Simulation summary

- ditantalum silicide (Ta2Si) [I4/mcm, No. 140], (100) plane strained biaxially by +2%, remaining dimensions unchanged: DFT-PBEsol D(E_F) 0.525 states/eV per atom
- SrAl2SnO6 [R32]: TPSS calculated E_g (direct) 0.770 eV